2H-WSe2 [P63/mmc], vacancy of Se, 2H polytype, at the measured lattice, charge 0, atom: W with 5 Se at 2.49 to 2.53 Å, 2.5 Å from the defect by r²SCAN ΔSCF (remark: such values missed their lab check, which had only other elements) -> ΔEB(W 4f) relative to the perfect crystal 0.00 eV, W 4f initial-state CLS vs. defect-free bulk 0.04 eV, screening contribution to the W 4f binding-energy shift with respect to the pristine crystal -0.04 eV
2H-WS2 [P63/mmc], Se on S's site, 2H polytype, at the measured lattice, charge 0, atom: W with 5 S at 2.40 Å and 1 Se at 2.52 Å, 2.5 Å from the defect by r²SCAN ΔSCF (remark: such values missed their lab check, which had only other elements) -> ΔEB(W 4f) relative to the perfect crystal -0.07 eV, W 4f initial-state CLS vs. defect-free bulk -0.06 eV, screening contribution to the W 4f binding-energy shift with respect to the pristine crystal -0.01 eV
W(110)/m-HfO₂(010)/W(110) stack with 5.6 extra O atoms per nm², W atom (bonded to 2 O at 2.04 to 2.21 Å, 1 N at 2.14 Å and 6 W at 2.69 to 3.25 Å; bonded to the added N; in the electrode's outer plane) at N on O's site (1.7 Å into the monoclinic HfO2(010) from the electrode's outer plane) in a stack by PBEsol ΔSCF on r²SCAN geometries (remark: atoms' shifts narrowly missed their lab check; one small model of the interface) -> W 4f core-level shift relative to the same atom in the defect-free structure 0.05 eV, initial-state contribution to the W 4f core-level shift relative to the same atom without the defect 0.05 eV, final-state relaxation contribution to the W 4f BE shift vs. the same atom with no defect 0.00 eV
monoclinic HfO₂, W in an interstitial position, charge +2, atom: W with 7 O at 2.05 to 2.32 Å and 3 Hf at 2.55 to 2.83 Å, part of the defect by PBEsol ΔSCF on r²SCAN geometries (remark: such values missed their lab check, which had only other elements) -> W 4f binding energy minus that of tungsten substituting for hafnium in charge state +2 -3.73 eV
orthorhombic Hf₀.₅Zr₀.₅O₂ sandwiched between W(001) electrodes with 6.0 additional O atoms/nm², W atom (bonded to 1 O at 1.85 Å and 7 W at 2.62 to 3.23 Å; 3.1 Å from the defect's centre; in the electrode's outer plane that the polarization points away from) at F on O's site (1.9 Å into the orthorhombic Hf0.5Zr0.5O2 from the electrode's outer plane that the polarization points away from) in a stack by PBEsol ΔSCF on r²SCAN geometries (remark: atoms' shifts narrowly missed their lab check; one small model of the interface; the stack has a lower, rebuilt form) -> W 4f core-level shift relative to the same atom in the defect-free structure -0.24 eV, initial-state contribution to the W 4f core-level shift relative to the same atom without the defect -0.23 eV, final-state relaxation contribution to the W 4f BE shift vs. the same atom with no defect -0.01 eV
amorphous HfO2 on monolayer WSe2, W atom (bonded to 6 Se at 2.51 to 2.53 Å; 3.2 Å into the monolayer WSe2 from the interface) in a stack by PBEsol ΔSCF on HSE06+D3(BJ) geometries (remark: atoms' shifts narrowly missed their lab check; one small model of the interface) -> core-level W 4f binding-energy shift (relative to the mean line inside the monolayer WSe2) 0.00 eV, initial-state part of the W 4f shift (relative to the mean line inside the monolayer WSe2) 0.00 eV, final-state (screening) part of the W 4f shift (relative to the mean line inside the monolayer WSe2) 0.00 eV
monoclinic InGaZnO₄ [P2/m, monoclinic], complex of a N substitutional on O and a W substitutional on In, Ga and Zn ordered in rows, charge +2, on the In site with 6 O at 2.17 to 2.23 Å and the O site with 1 Ga at 1.94 Å and 3 In at 2.21 to 2.23 Å, atom: W with 1 N at 1.80 Å and 5 O at 1.95 to 2.35 Å, part of the defect by r²SCAN ΔSCF (remark: such values missed their lab check, which had only other elements; less sure, as charge may have moved towards the hole) -> W 4f binding energy minus that of tungsten substituting for gallium in charge state +3 -1.18 eV, final-state component of the W 4f CLS (vs. W_Ga with q = +3) -0.12 eV
monoclinic ordered Hf₀.₅Zr₀.₅O₂ [Pc, monoclinic], complex of a W substitutional on Hf and an O self-interstitial, polar orthorhombic phase, Hf and Zr in alternate (001) planes, charge 0, on the O site with 2 Hf at 2.04 to 2.13 Å and 1 Zr at 2.17 Å, atom: W with 7 O at 1.84 to 2.22 Å, part of the defect by HSE06 ΔSCF on r²SCAN geometries (remark: such values missed their lab check, which had only other elements) -> W 4f binding energy minus that of tungsten substituting for hafnium in charge state +2 -0.85 eV
4H-SiC, W in an interstitial position, 4H polytype, charge +2, atom: W with 6 C at 2.09 to 2.42 Å and 6 Si at 2.24 to 2.66 Å, part of the defect by HSE06 ΔSCF on r²SCAN geometries (remark: such values missed their lab check, which had only other elements) -> W 4f core-level binding energy shift relative to interstitial W in charge state 0 2.39 eV
h-BN on monolayer WSe2, W atom (bonded to 6 Se at 2.52 Å; 3.2 Å into the monolayer WSe2 from the interface) in a stack by PBEsol ΔSCF on HSE06+D3(BJ) geometries (remark: atoms' shifts narrowly missed their lab check; one small model of the interface) -> core-level W 4f binding-energy shift (relative to the mean line inside the monolayer WSe2) 0.00 eV, initial-state part of the W 4f shift (relative to the mean line inside the monolayer WSe2) 0.00 eV, final-state (screening) part of the W 4f shift (relative to the mean line inside the monolayer WSe2) 0.00 eV
c-In₂O₃, complex of a W substitutional on In and a missing In atom, charge 0, on the In site with 6 O at 2.18 Å and the In site with 6 O at 2.13 to 2.23 Å, atom: W with 6 O at 1.81 to 2.15 Å, part of the defect by r²SCAN ΔSCF (remark: such values missed their lab check, which had only other elements; less sure, as charge may have moved towards the hole) -> W 4f binding energy minus that of tungsten substituting for indium in charge state +3 -1.09 eV, final-state component of the W 4f CLS (vs. W_In with q = +3) 0.08 eV